First-principles data

| formula | symmetry | case | theory | remark | result |
|---|---|---|---|---|---|
| Ge<sub>2</sub>N<sub>2</sub>O | Cm, no. 8 | Ir incorporated on the Ge sublattice (Ir<sub>Ge</sub>), 1 out of 12 | r²SCAN | - | net spin moment of the cell 1 μB; largest spin moment on one atom 0.424 μB |
| CuGa<sub>2</sub>Te<sub>4</sub> | I-42m, no. 121 | - | vdW-DF-cx | - | density of states within about 0.2 eV of the Fermi level 0.481 states/eV per atom |
| Sr<sub>2</sub>MnS<sub>2</sub>F<sub>2</sub> | P-4m2, no. 115 | neutral vacant Sr site (Vac<sub>Sr</sub>), 28 atoms/cell | r²SCAN | doubtful | net spin moment of the cell 0.139 μB; largest spin moment on one atom 3.769 μB |
| Zr<sub>4</sub>Ag<sub>3</sub> | I4/mmm, no. 139 | - | EAM (force field) | - | lowest optical phonon at the zone centre (negative if imaginary) 69.43 cm⁻¹ |
| Ga<sub>2</sub>AlN<sub>3</sub> | P31m, no. 157 | Si incorporated on the Ga sublattice (Si<sub>Ga</sub>) (site 1 of 2), 1 out of 12 | r²SCAN | - | substitution energy 0.86 eV |
| In6P2As3Sb | P3m1 | Sn substituting for P (site 1 of 2), 1 in 6 | HSE | - | density of states within about 0.4 eV of the Fermi level 0.374 states/eV per atom |
| Zr<sub>5</sub>Cu<sub>3</sub> | P4/mmm, no. 123 | neutral vacant Zr site (Vac<sub>Zr</sub>) (site 1 of 3), 32-atom simulation cell, Zr-rich chemical potentials | r²SCAN | - | defect formation energy 2.04 eV |
| Si<sub>7</sub>C(100) | I-42m, no. 121 | 5.2 Å thin film | HSE | doubtful: it includes the strain energy of another functional's geometry | surface energy 1.65 J/m2 |
| MgAgSn | F-43m, no. 216 | - | HSE | - | density of states within about 0.4 eV of the Fermi level 0.300 states/eV per atom |
| ZrVSb | I4/mmm | - | PET-OMAD-S (machine-learned potential) | - | lowest optical phonon at the zone centre (negative if imaginary) 64.49 cm⁻¹ |
| Sr3Cu4As4 | P-3m1 | - | SOGGA | - | density of states within about 0.4 eV of the Fermi level 0.372 states/eV per atom |
| IrPtSi | F-43m, no. 216 | neutral vacant Pt site (Vac<sub>Pt</sub>), 48-atom supercell, referenced to the pure elements | r²SCAN | doubtful | defect formation energy 2.75 eV |
| Ba3CaAu | R-3m | - | r²SCAN | - | density of states within about 0.4 eV of the Fermi level 1.299 states/eV per atom |
| In4Al3As2Sb5 | Cm | - | r²SCAN+rVV10 | - | calculated gap between filled and empty levels 0.000 eV |
| discandium trisulfide | - | Se incorporated on the S sublattice (Se<sub>S</sub>) (3-fold site) in a sheet, 1 out of 21 | r²SCAN | - | lattice constant a 3.740 Å; height between the outermost atoms 6.022 Å; mean distance from the doped site to its 3 nearest neighbours 2.596 Å; change in area per atom 0.291 % |
| Mg<sub>2</sub>PdAu<sub>8</sub>(110) | C2/m, no. 12 | 3.9 Å thin film | SevenNet-l3i5 (machine-learned potential) | doubtful: the cells may differ in a second way, such as a distortion that only some of them made, so their differences needn't come from the stated change | surface energy 0.95 J/m2 |
| Mg2CdS2Se | Cmc21 | (010) surface, 7.1 Å film | LDA | - | ionization energy 6.41 eV |
| BaMg<sub>6</sub>Zn<sub>4</sub> | P-6m2, no. 187 | In incorporated on the Zn sublattice (In<sub>Zn</sub>) (8-fold site), 1 out of 12 | HSE | - | substitution energy -0.36 eV |
| Ca<sub>2</sub>Pt<sub>2</sub>Pd<sub>2</sub>P<sub>3</sub> | I-4m2, no. 119 | - | GGA-PBEsol | - | bulk modulus 132 GPa |
| SrLaCoH<sub>6</sub> | F-43m, no. 216 | - | PBEsol+SOC | - | density of states within about 0.2 eV of the Fermi level 0.382 states/eV per atom; largest spin moment on one atom 0.294 μB; largest orbital moment on one atom, in size 0.015 μB |
| K<sub>3</sub>Mg<sub>2</sub>ZnAs<sub>3</sub>O<sub>12</sub> | C2, no. 5 | - | HSE | - | energy of mixing from KMgAsO4 and KZnAsO4 in the I-4 structure -0.009 meV/atom |
| CuSnSb<sub>2</sub> | I-42d, no. 122 | - | r²SCAN | - | density of states within about 0.2 eV of the Fermi level 0.510 states/eV per atom |
| In<sub>2</sub>Al<sub>3</sub>PAs<sub>4</sub>(010) | Cm, no. 8 | 8.2 Å thin film | TM | - | ionization energy 5.34 eV |
| Ru<sub>2</sub>CoAl<sub>3</sub> | P4/mmm, no. 123 | neutral vacant Al site (Vac<sub>Al</sub>) (8-fold site), 24-atom supercell, referenced to the pure elements | r²SCAN | - | defect formation energy 4.70 eV |
| molybdenum monophosphide(110) | I4<sub>1</sub>md, no. 109 | 4.5 Å thin film | r²SCAN | - | mean distance to the nearest neighbour 2.405 Å; distance between the film's outermost nuclei 3.617 Å; shortest distance between two atoms 2.364 Å |
| Ru<sub>6</sub>IrAg | P4/mmm, no. 123 | neutral vacant Ir site (Vac<sub>Ir</sub>), 32 atoms/cell | LDA | - | density of states within about 0.4 eV of the Fermi level 1.349 states/eV per atom |
| TiPdAu<sub>6</sub> | C2/m, no. 12 | - | r²SCAN | - | lattice constant a 8.982 Å; lattice constant b 4.088 Å; lattice constant c 8.304 Å |
| SrIn<sub>2</sub>P<sub>2</sub>(11-20) | R-3m, no. 166 | 6.1 Å thin film | r²SCAN+D3(BJ)-ATM | - | ionization energy 3.70 eV |
| Mg6ZnO7 | I4/mmm | - | r²SCAN | - | lattice constant a 2.976 Å; lattice constant c 29.46 Å |
| HfZrZn2 | P4/mmm | Nb substituting for Zr, 1 in 8 | mBEEF | - | calculated gap between filled and empty levels 0.000 eV |
| NaSr<sub>3</sub>TaO<sub>6</sub> | R-3c, no. 167 | neutral Ta-on-Na antisite (Ta<sub>Na</sub>), 44 atoms/cell | TASK | - | net spin moment of the cell 1.994 μB; largest spin moment on one atom 1.200 μB |
| TaIr<sub>3</sub> | R-3m, no. 166 | - | HSE | - | calculated band gap 0.00 eV |